Calculated properties

With HSE03, we obtain for the (11-20) facet of C3Nb2TaTi [R3m, no. 160] (4.7 Å thick layer) (remark: doubtful: it includes the strain energy of another functional's geometry) a surface energy of 3.47 J/m2.